{"formula": "L12 NbRu3", "case": "La-on-Nb substitution (La_Nb), 1 of 8 replaced", "xc": "PBEsol", "remark": "doubtful", "energy of substitution [eV]": 2.1}
{"formula": "WMo2SnS8", "sg": "P-6m2", "case": "Se substituting for S (site 1 of 4), 1 in 24", "xc": "r²SCAN+D3(BJ)", "energy of substitution [eV]": 0.5}
{"formula": "strontium oxide chloride (Sr4OCl6)", "sg": "P6_3mc", "case": "Ba-on-Sr substitution (Ba_Sr) (10-fold site), 1 of 16 replaced", "xc": "HSE06", "energy of substitution [eV]": -0.1}
{"formula": "Mn5NiS8 (manganese nickel sulfide)", "sg": "I-4m2", "case": "Cu-on-Mn substitution (Cu_Mn) (4-fold site), 1 of 10 replaced", "xc": "r2SCAN", "remark": "doubtful", "energy of substitution [eV]": 1.1}
{"formula": "InCdBr3 (indium cadmium bromide)", "sg": "Pnma", "case": "Te-on-Br substitution (Te_Br) (2-fold site), 1 of 24 replaced", "xc": "MACE-MPA-0 (machine-learned potential)", "energy of substitution [eV]": 1.4}
{"formula": "Sn2Si5 (tin silicide)", "sg": "C2/m", "case": "B-on-Si substitution (B_Si) (site 2 of 5), 1 of 30 replaced", "xc": "r²SCAN+rVV10", "energy of substitution [eV]": 1.3}
{"formula": "Ba1 Br1 H5 O3", "sg": "P4/nmm", "case": "N-on-O substitution (N_O) (1-fold site), 1 of 12 replaced", "xc": "r²SCAN+D3(BJ)", "energy of substitution [eV]": 4.8}
{"formula": "C6 Nb3 Si2 W1", "sg": "P3m1", "case": "Ta-on-Nb substitution (Ta_Nb) (site 1 of 3), 1 of 9 replaced", "xc": "PBEsol", "energy of substitution [eV]": -0.2}
{"formula": "Pd2Au5Zn intermetallic", "sg": "Pbam", "case": "Ga-on-Au substitution (Ga_Au) (site 3 of 3), 1 of 20 replaced", "xc": "HSE06", "energy of substitution [eV]": -1.1}
{"formula": "Zr2AgSe4 (zirconium silver selenide)", "sg": "I4_1/amd", "case": "Au-on-Ag substitution (Au_Ag), 1 of 4 replaced", "xc": "PBEsol", "energy of substitution [eV]": 0.4}
{"formula": "C1 Ge3 Mo5", "sg": "P6_3/mcm", "case": "Re-on-Mo substitution (Re_Mo) (8-fold site), 1 of 20 replaced", "xc": "r2SCAN", "energy of substitution [eV]": 0.7}
{"formula": "Zr4Co7Ge6", "sg": "Im-3m", "case": "Fe substituting for Ge, 1 in 12", "xc": "PBEsol", "energy of substitution [eV]": 2.1}
{"formula": "YC3O6H3", "sg": "R3m", "case": "N-on-O substitution (N_O) (2-fold site), 1 of 12 replaced", "xc": "r2SCAN", "energy of substitution [eV]": 4.2}
{"formula": "Zr2Ta3Ge4 (zirconium tantalum germanide)", "sg": "P2_1/c", "case": "Sc-on-Ta substitution (Sc_Ta) (14-fold site), 1 of 12 replaced", "xc": "r2SCAN", "energy of substitution [eV]": -0.8}
{"formula": "NaTl3Cu4Te2O12", "sg": "C2/m", "case": "Sb substituting for Cu, 1 in 8", "xc": "r2SCAN", "remark": "not the ground state; doubtful", "energy of substitution [eV]": 0.4}
{"formula": "Hf2SnSe6", "case": "Pb substituting for Sn in a sheet, 1 in 4", "xc": "r2SCAN", "energy of substitution [eV]": 1.0}
{"formula": "TiPt4Se10", "sg": "P-3m1", "case": "Ga substituting for Pt (site 1 of 2), 1 in 12", "xc": "PET-OMAD-S (machine-learned potential)", "remark": "doubtful: it includes the strain energy of another functional's geometry", "energy of substitution [eV]": -0.1}
{"formula": "Zr3O (zirconium oxide)", "sg": "P6_322", "case": "Cr-on-Zr substitution (Cr_Zr), 1 of 18 replaced", "xc": "HSE06", "remark": "doubtful: the cell isn't fully relaxed", "energy of substitution [eV]": 1.5}
{"formula": "Ba2Pt6GeAs", "sg": "R-3m", "case": "Pb substituting for As, 1 in 4", "xc": "r²SCAN-L", "remark": "doubtful: it includes the strain energy of another functional's geometry", "energy of substitution [eV]": 2.0}
{"formula": "Ag2 Ge1 Se4 Zn1", "sg": "I-4", "case": "Sn-on-Ge substitution (Sn_Ge), 1 of 5 replaced", "xc": "vdW-DF-cx", "remark": "doubtful: it includes the strain energy of another functional's geometry", "energy of substitution [eV]": -0.3}
{"formula": "ordered Hf0.75Zr0.25Fe", "sg": "P4/mmm", "case": "Co-on-Fe substitution (Co_Fe) (next to 4 Hf and 4 Zr), 1 of 16 replaced", "xc": "PBEsol", "energy of substitution [eV]": -0.1}
{"formula": "La3Pd4Ge4", "sg": "C2/m", "case": "As substituting for Ge (5-fold site), 1 in 12", "xc": "r2SCAN", "energy of substitution [eV]": -0.5}
{"formula": "Ge2 S2 Te1", "sg": "Cc", "case": "In-on-Ge substitution (In_Ge) (4-fold site), 1 of 12 replaced", "xc": "PBEsol", "energy of substitution [eV]": 0.1}
{"formula": "trisodium bismuthide (Na3Bi)", "sg": "P-3c1", "case": "Ge-on-Bi substitution (Ge_Bi), 1 of 6 replaced", "xc": "r2SCAN", "energy of substitution [eV]": 2.1}
{"formula": "FeCo4Ga3 intermetallic", "sg": "P4/mmm", "case": "Os-on-Fe substitution (Os_Fe), 1 of 4 replaced", "xc": "PET-OMat-S (machine-learned potential)", "energy of substitution [eV]": 1.2}
{"formula": "FeZrBr6 (iron zirconium bromide)", "sg": "C2/m", "case": "Cu-on-Fe substitution (Cu_Fe), 1 of 4 replaced", "xc": "rVV10", "energy of substitution [eV]": 0.7}
{"formula": "HfFePtAl", "sg": "F-43m", "case": "Ga substituting for Al, 1 in 8", "xc": "r2SCAN", "energy of substitution [eV]": 0.6}
{"formula": "As1 Ir1 Te1", "sg": "P2_13", "case": "Se-on-As substitution (Se_As), 1 of 8 replaced", "xc": "rSCAN", "remark": "doubtful: it includes the strain energy of another functional's geometry", "energy of substitution [eV]": 0.9}
{"formula": "Ni5GaSe8 (nickel gallium selenide)", "sg": "I-4m2", "case": "N-on-Se substitution (N_Se) (next to 1 Ga and 3 Ni), 1 of 16 replaced", "xc": "r²SCAN+rVV10", "remark": "doubtful: it includes the strain energy of another functional's geometry", "energy of substitution [eV]": 2.0}
{"formula": "Pb7 S2 Te5", "sg": "P-1", "case": "In-on-Pb substitution (In_Pb) (next to 3 S and 3 Te), 1 of 14 replaced", "xc": "HSE06", "energy of substitution [eV]": 0.7}
{"formula": "BaIn2O4 (barium indium oxide)", "sg": "P2_1/m", "case": "Ga-on-In substitution (Ga_In) (site 1 of 2), 1 of 8 replaced", "xc": "HSE06", "remark": "doubtful: it includes the strain energy of another functional's geometry", "energy of substitution [eV]": -0.3}
{"formula": "VMoAs4 (vanadium molybdenum arsenide)", "sg": "Cm", "case": "P-on-As substitution (P_As) (next to 3 As, 2 Mo and 1 V), 1 of 24 replaced", "xc": "r²SCAN+rVV10+SOC", "remark": "doubtful: it includes the strain energy of another functional's geometry", "energy of substitution [eV]": -0.3}